Computed values

With HSE06, we obtain for O-site F in quartz-type germania (charge 0, spin 1/2, about C1 symmetry, nucleus: Ge with 3 O at 1.77 to 1.78 Å, with the most spin) (remark: this charge is never the stable one; the isotropic part lacks core polarization) an isotropic ⁷³Ge hyperfine coupling a of -753 MHz and an axial ⁷³Ge hyperfine coupling b (A∥ = a + 2b) of -19.4 MHz.

Calculations on the decomposition of adsorbed Mo(N(CH$_3$)$_2$)4 to adsorbed Mo(CH$_3$NCH$_2$)(N(CH$_3$)$_2$)3 and adsorbed H on molybdenum (110) precovered with 24.0 boron atoms per square nanometer (1.75 nm² surface supercell) with rev-vdW-DF2 (remark: this method missed its lab check on clean surfaces' barriers; the search may have missed a lower arrangement of the layer) yield an activation barrier from the adsorbed reactant of 0.87 eV, a reverse activation barrier from the separately adsorbed products of 1.89 eV and an energy of the transition state relative to the gas-phase reactant of -3.49 eV.

With r2SCAN on PBEsol geometries, we obtain for W$_{80}$O$_{20}$ in amorphous form (melted and then quenched) (remark: a learned potential made the glass) a density of states at the Fermi level of 0.55 states/(eV atom).

Calculations on adsorbed N atom on the bare (0001) surface of ruthenium (coverage of 0.99 × 10¹⁴ cm⁻²) with rev-vdW-DF2 (remark: the same calculation in r2SCAN+rVV10 missed its lab check) yield an adsorption energy (negative if bound) of -6.38 eV and an adsorption energy (against half a free N2 molecule) of -1.22 eV.

With LC-ωPBE-D3(BJ)/SMD//B3LYP-D4, we obtain for the aqueous cleavage of the Si-O bond of Si(OH)2-O in the ring Si(OH)2O(SiH2O)4 (a cluster model of SiO2) by HF2⁻ (3 additional explicit water molecules, 1 M etchant, associative mechanism) (remark: this method missed its lab check) a Gibbs energy of the reactant complex relative to the separated reactants (25 °C) of 7.5 kJ/mol, a Gibbs energy of the first transition state relative to the separated reactants (Si-F forms, 25 °C) of 40.6 kJ/mol, a Gibbs energy of the first intermediate relative to the separated reactants (adduct, 25 °C) of 22.6 kJ/mol, a Gibbs energy of the second transition state relative to the separated reactants (2 H transfers, 25 °C) of 53.2 kJ/mol, a Gibbs energy of the second intermediate relative to the separated reactants (adduct, 25 °C) of 36.9 kJ/mol and a Gibbs energy of the third transition state relative to the separated reactants (Si-O breaks, 25 °C) of 45.7 kJ/mol.

With HSE06, we obtain for a complex of an interstitial H atom and O-site N in alpha-aluminum oxide (energetically preferred configuration in each charge state) (remark: not checked against measurements) a relaxation volume (charge 0) of 3.5 Å³, a slope of the formation energy with tensile biaxial strain in the (001) plane (charge 0) of -67 meV/%, a slope of the formation energy with tensile strain under uniaxial stress along [100] (charge 0, minimum over orientations) of -35 meV/% and a slope of the formation energy with tensile strain under uniaxial stress along [100] (charge 0, maximum over orientations) of -16 meV/%.

Calculations on one NH3 molecule in non-crystalline SiO$_2$ of normal mass density from a bond-switching simulation (diffusion bottleneck of a single cell, in an Si7O7 ring, centered 1.94 Å from the closest atom of the guest-free glass, closest contact d(H–O) = 1.79 Å) with PBE0-D3(BJ) on r2SCAN+rVV10 geometries (remark: not checked against measurements; the glass is a bond-switching model) yield a barrier to permeation (highest point of the easiest path through the glass, relative to the free gas) of 0.28 eV and a barrier to diffusion (highest point of the easiest path through the glass, relative to the lowest site) of 1.08 eV.

Calculations on the dissociation step *SiCl$_3$CH$_3$ → *CH$_3$ + *SiCl$_3$ on the (110) facet of W with harmonic transition-state theory on RPBE//rev-vdW-DF2 (remark: the path may rise further; only an estimate, as no saddle converged; further bonds break past the saddle) yield a log10 of the backward rate constant in s⁻¹ (300 °C, per site at unit coverages) of -0.2 and a log10 of the reaction probability per collision from the gas (300 °C) of -9.1.

Calculations on an O atom (bonded to 2 Ga; 2.74 Å from the defect) at an O vacancy (charge +2; the missing O was bonded to 3 Ga; nearest metals Ga at 2.5 Å, Ga at 2.6 Å, Ga at 2.8 Å, Zn at 3.5 Å and Ga at 3.6 Å) in amorphous 1:2:1 indium-gallium-zinc oxide with r²SCAN (remark: such values missed their lab check; a learned potential made the glass; includes a lasting rearrangement of the glass) yield a quadrupole coupling C_Q of ¹⁷O of -6.71 MHz and a field-gradient asymmetry η of 0.37.

Calculations on B82-Zr$_2$Al (space group P6$_3$/mmc, no. 194) (r2SCAN-relaxed structure) with r²SCAN yield a mean Fermi velocity of 3.91 ×10⁵ m/s.

Calculations on cobalt disilicide (space group Fm-3m, no. 225) (cubic fluorite phase, [111] tensile loading, zero lateral and shear stresses) with r²SCAN (remark: the structure may change to another form before the highest stress) yield a transverse strain (along [1-10], at 22.5% tensile strain) of -5.0 %.

Calculations on a Ga atom (bonded to 4 O; 3.78 Å from the defect) at an O vacancy (charge +2; the missing O was bonded to 1 In, 1 Ga and 2 Zn; nearest metals Ga at 2.4 Å, In at 2.5 Å, Zn at 2.5 Å, Zn at 2.8 Å and Ga at 3.2 Å) in underdense amorphous InGaZnO$_4$ of density 5.53 g/cm³ with LAK on r2SCAN geometries (remark: such values missed their lab check; a learned potential made the glass) yield a quadrupole coupling C_Q of ⁷¹Ga of 25.0 MHz.

Calculations on rhodium metal (space group Fm-3m, no. 225) (under uniaxial tension along [210], all other stress components relaxed) with r²SCAN yield a transverse strain (along [001], at 1% tensile strain) of -0.4 %, a transverse strain (along [001], at 2.5% tensile strain) of -0.9 %, a transverse strain (along [001], at 5% tensile strain) of -1.8 %, a transverse strain (along [001], at 7.5% tensile strain) of -2.8 %, a transverse strain (along [001], at 8.8% tensile strain) of -3.5 % and a transverse strain (along [001], at 10% tensile strain) of -4.2 %.

With rev-vdW-DF2, we obtain for F_Sc in Al$_3$Sc(111) (Al/Sc-terminated, site depth 2.6 Å) (off-site relaxation of F) (remark: this method missed its lab check on pure metals) a substitution energy (F taken from gaseous HF minus ½ H2, Sc returned to solid Sc) of 1.78 eV and a segregation energy (from the like site 4.9 Å deep, negative if this site is favored) of -0.49 eV.

Calculations on a surface Hf atom (bonded to 3 O and 4 F, and to O of the adsorbate; 2.2 Å below the adsorbate-free surface's top heavy atom) beside intact adsorbed Mo(CO)6 on fluorinated monoclinic HfO2(-111), with 18.3 F per nm² (coverage 0.76 per nm²) with r2SCAN on r2SCAN+rVV10 geometries (remark: the surface is metastable, as it has a lower form; a bond of the surface opens) yield a Bader charge of Hf (ground state) of 2.72 e.

Calculations on B on Si's site in 4H-SiC (space group P63mc) (4H polytype, charge 0, spin 1/2, on the hexagonal site of Si, about Cs symmetry, nucleus: C with 4 Si at 1.88 to 1.89 Å, 2.96 Å from the atom with the most spin) with r2SCAN on HSE06 geometries (remark: in a test radical the isotropic part was over 25% off the all-electron value) yield an isotropic ¹³C hyperfine coupling a of 13.6 MHz and an axial ¹³C hyperfine coupling b (A∥ = a + 2b) of 4.70 MHz.